amorphous Al2O3 with 7.2 F per nm², surface Al atom (bonded to F and 3 O; 1.6 Å below the adsorbate-free surface's top heavy atom) beside intact adsorbed HCl, coverage 0.90 per nm² by r2SCAN+rVV10 (remark: one small patch, and a learned potential made the glass; the surface is metastable, as it has a lower form; a bond of the surface opens) → bond length d(Al-F) 1.65 Å, minimum Al–O bond length 1.76 Å, maximum Al–O bond length 1.86 Å